DFT (r2SCAN) run on HfTi4Sn (space group P6/mmm) finished: electronic density of states N(E_F) with SO coupling = 0.34 per eV per atom
hybrid DFT (HSE06) run on Fe5(PO4)4 (space group No. 2) finished: calculated energy gap = 1.64 eV
DFT (r2SCAN) run on Nb3RhIr2 (space group No. 123) (remark: metallic, and in good metals electrons carry most of the heat) finished: ratio of bulk modulus to shear modulus = 2.64, compressional wave velocity = 5.41 km s⁻¹, v_t = 2.72 km s⁻¹, v_m = 3.05 km s⁻¹, Debye temperature θ_D = 362 K, minimum phonon thermal conductivity = 0.96 W m-1 K-1
r2SCAN+rVV10 run on Ba3Au2Zn2Sb4 (space group No. 164) finished: spectral reflectance R(λ) at 450 nm = 42 %, spectral reflectance R(λ) at 550 nm = 45 %, spectral reflectance R(λ) at 633 nm = 50 %, spectral reflectance R(λ) at 650 nm = 50 %
r2SCAN+rVV10 run on GeBrCl (space group No. 2) finished: m*_h (3° off [1−10]) = 0.59 m0, m_h* (14° from c) = 1.8 m0, m*_h (27° off [11−1]) = 3.8 m0
DFT (r2SCAN) run on Sr2Pd4InSn3 (space group No. 115) finished: 4d orbital population per Pd atom (occupied states) = 9.4, mean energy of the filled palladium 4d states measured from the Fermi level = -3.22 eV, 5s orbital population per In atom (occupied states) = 1.3, mean energy of the filled indium 5s states measured from the Fermi level = -5.60 eV, 5p orbital population per In atom (occupied states) = 2.2, mean energy of the filled indium 5p states measured from the Fermi level = -2.75 eV
r2SCAN+rVV10 run on HgHfSe2 (space group No. 160) finished: splitting of the top two valence bands = 1.92 eV
r2SCAN+rVV10 run on In3BiTe (space group No. 11) finished: G = 15.7 GPa, Young's modulus of elasticity = 38.4 GPa, Poisson's ratio = 0.22, crystal density = 7.10 g cm⁻³, bulk modulus (K) = 22.6 GPa, universal anisotropy factor A_U = 0.44